Computed values

V3Nb3Pt2 [R32] | SevenNet-0 (machine-learned potential) | min. optical phonon freq. at Γ (imag. as negative): 78.56 cm⁻¹
Bi1 Cd1 P1 Si1 [I2_12_12_1], +2.4% uniaxial strain parallel to [010] | BEEF-vdW | min. optical phonon freq. at Γ (imag. as negative): 24.63 cm⁻¹
Mg3 O4 Zn1 [Pm-3m] | DFT-PBEsol | min. optical phonon freq. at Γ (imag. as negative): 182.2 cm⁻¹ | κ_l,avg (300 K): 22.27 W m-1 K-1 | mean phonon thermal conductivity κ_ph at 300 K, excluding phonon-isotope scattering: 23.18 W m-1 K-1
Al1 As2 In5 P4 [P3m1] | hybrid DFT (HSE06) | min. optical phonon freq. at Γ (imag. as negative): 33.99 cm⁻¹
AgCd2InS4 [I-42m], at 1.5 GPa | SevenNet-l3i5+D3(BJ) (machine-learned potential) | min. optical phonon freq. at Γ (imag. as negative): 33.97 cm⁻¹
O3 Sn2 [C2/m], (001) biaxial strain, ε = -2% | MACE-MPA-0+D3(BJ) (machine-learned potential) | min. optical phonon freq. at Γ (imag. as negative): 65.39 cm⁻¹
Se4 Te1 Zn5 [I-4m2], under biaxial strain of +2% in the (100) plane, other dimensions fixed | hybrid DFT (HSE06) | min. optical phonon freq. at Γ (imag. as negative): 48.74 cm⁻¹
PbS2 [I4/mcm] | MACE-MPA-0 (machine-learned potential) | min. optical phonon freq. at Γ (imag. as negative): 31.76 cm⁻¹
Pt2P3N [P21], -1.5% uniaxial strain along [010] | DFT-PBEsol | min. optical phonon freq. at Γ (imag. as negative): 115.8 cm⁻¹
HgPbS2 [P-4m2], at 2 GPa | N12 | min. optical phonon freq. at Γ (imag. as negative): 24.09 cm⁻¹
As1 B1 N4 Si1 [R3] | MACE-MPA-0 (machine-learned potential) | min. optical phonon freq. at Γ (imag. as negative): 79.51 cm⁻¹
P3 W2 [P-6m2] | DFT-PBEsol | min. optical phonon freq. at Γ (imag. as negative): 112.0 cm⁻¹ | phonon-limited basal-plane resistivity at 300 K: 25.84 μΩ·cm | phonon-limited electrical resistivity ρ_c at 300 K: 62.36 μΩ·cm | EPC constant λ: 0.296 | electron mean free path (EMFP) at 300 K: 7.661 nm
C4 Cr1 Nb3 [Pm-3m], (001) biaxial strain, ε = -1% | DFT (r2SCAN) | min. optical phonon freq. at Γ (imag. as negative): 190.8 cm⁻¹
C1 Ge3 Sn1 Ti3 [P3m1] | DFT-PBEsol | min. optical phonon freq. at Γ (imag. as negative): -89.75 cm⁻¹
Cd3 Mg2 S5 [R-3m], under biaxial strain of +2% in the (10-10) plane, other dimensions fixed | DFT-PBEsol | min. optical phonon freq. at Γ (imag. as negative): 44.73 cm⁻¹
Hg1 Mg2 S5 Zn2 [R3m] | PET-OMat-S (machine-learned potential) | min. optical phonon freq. at Γ (imag. as negative): 27.78 cm⁻¹
Al2 Au1 Nb1 [P4/mmm], (100) biaxial strain, ε = -2% | PET-OMat-S (machine-learned potential) | min. optical phonon freq. at Γ (imag. as negative): 107.4 cm⁻¹
P2 Pt1 Sr1 [P2/m], constrained to the SrPtAs2 lattice | hybrid DFT (HSE06) | min. optical phonon freq. at Γ (imag. as negative): 76.12 cm⁻¹
YPd2Al [P63/mmc], at 6 GPa | PET-OMAD-S (machine-learned potential) | min. optical phonon freq. at Γ (imag. as negative): 84.90 cm⁻¹
C11b MoGe2, +1.6% uniaxial strain parallel to [001] | DFT (LDA) | min. optical phonon freq. at Γ (imag. as negative): 190.8 cm⁻¹
Co1 Cu5 [P4/mmm], +2.25% uniaxial strain parallel to [001] | DFT (r2SCAN) | min. optical phonon freq. at Γ (imag. as negative): 83.29 cm⁻¹
Bi2 Se2 Sn1 Te2 [R3m], under biaxial strain of +1.6% in the (0001) plane, other dimensions fixed | GFN1-xTB (tight binding) | min. optical phonon freq. at Γ (imag. as negative): 27.81 cm⁻¹
D019 MoIr3, (0001) biaxial strain, ε = -0.75% | DFT (r2SCAN) | min. optical phonon freq. at Γ (imag. as negative): 104.6 cm⁻¹
Te1 Ti5 [Cmmm] | DFT (r2SCAN) | min. optical phonon freq. at Γ (imag. as negative): 134.2 cm⁻¹
Ag2 Au1 [I4/mmm], under biaxial strain of +3% in the (001) plane, other dimensions fixed | EAM (force field) | min. optical phonon freq. at Γ (imag. as negative): 74.18 cm⁻¹
O1 Y6 [P-31m] | SevenNet-l3i5 (machine-learned potential) | min. optical phonon freq. at Γ (imag. as negative): 77.88 cm⁻¹
Al2 As1 In3 Sb4 [R3m], constrained to the In3Ga2AsSb4 lattice | PET-OMAD-S (machine-learned potential) | min. optical phonon freq. at Γ (imag. as negative): 27.45 cm⁻¹
Br4 Cs3 Fr1 [Cmmm] | PBEsol+D4+SOC | min. optical phonon freq. at Γ (imag. as negative): 20.90 cm⁻¹
Mn1 Pt5 [P4/mmm] | DFT (r2SCAN) (remark: not the ground state) | min. optical phonon freq. at Γ (imag. as negative): 49.29 cm⁻¹
Al2 Cd1 S4 [P-42m] | hybrid DFT (HSE06) | min. optical phonon freq. at Γ (imag. as negative): 85.97 cm⁻¹
Se1 Ti2 [P6_3/mmc] | optB88-vdW | min. optical phonon freq. at Γ (imag. as negative): 100.7 cm⁻¹
C5 Ti4 [I4/m] | PET-OMat-S (machine-learned potential) | min. optical phonon freq. at Γ (imag. as negative): 71.53 cm⁻¹